First-principles data

Crystal, Case, Theory, Average DOS within approximately ±0.2 eV of the Fermi level [states/eV per atom], Spin polarization near the Fermi level [%], Maximum atom-resolved spin moment [μB]
NiCu4, "film with its surfaces parallel to the (110) planes, ~8 Å thick ({210} of the parent cubic lattice), outermost Cu replaced by Co", vdW-DF-cx, 1.345, -72.19, 1.895